crystal	functional	mean density of states in a window of roughly ±0.4 eV centred on EF [states/eV per atom]
CaF2-type CoSi2	PBEsol	0.352